Calculations on the oxygen self-interstitial in c-indium sesquioxide (charge 0, atom: O with 1 O at 1.50 Å and 3 In at 2.13 to 2.23 Å, bonded to the defect's own O) with r2SCAN ΔSCF (remark: such values missed their lab check) yield a core-level O 1s binding-energy shift (relative to the perfect crystal) of 2.11 eV, an initial-state part of the O 1s shift (relative to the perfect crystal) of 1.73 eV and a final-state (screening) part of the O 1s shift (relative to the perfect crystal) of 0.38 eV.
With transition-state theory on r2SCAN+rVV10, we obtain for H2 adsorbed on a full inhibitor layer of methanesulfonic acid (bound by MeSO3H + OH* → CH3SO3* + H2O; 3.6 per nm²) on a-Al2O3 slab with 7.2 surface OH per nm² (1.11 nm² cell, gas at 10 Pa) (remark: this method missed its lab check on layers' densities and losses; one patch of a glass that a learned potential made; the reference surface relaxed to a lower form; the slab has a lower form) a log10 of the equilibrium fractional coverage by the intact molecule, ignoring reactions (250 °C) of -7.9.
Calculations on a C atom (in C6H5CoO; bonded to O and Co, and to 3 Mo of the surface) of the adsorbed product of the step CoCp(CO)2 → Co(C5H5)(CO)* + CO* on bare Mo(110) (coverage 0.89 per nm²) with PBEsol ΔSCF on r2SCAN+rVV10 geometries (remark: its lab check passed, but had no case like this; the product may have lower forms) yield a core-level C 1s binding energy (from the Fermi level, calibrated to one measured line) of 284.69 eV.
Calculations on the aqueous reaction HOOCCOOH + Zn(OH)(OSn(OH)3)(H2O)2 → Zn(OH)(OC(O)(C(O)(OH)))(H2O)2 + Sn(OH)4 (undissociated molecules at 1 mol/L in pure water, no explicit solvent) with LC-ωPBE-D3(BJ)/SMD//B3LYP-D4 (remark: checked against only a few measurements) yield a Gibbs energy of reaction at 25 °C of -76.8 kJ/mol.